At the RPBE//rev-vdW-DF2 level, *CH2CO + *O → *CHCO + *OH on W(110) (remark: not checked against measurements) shows a reaction energy with each species adsorbed separately of 0.53 eV.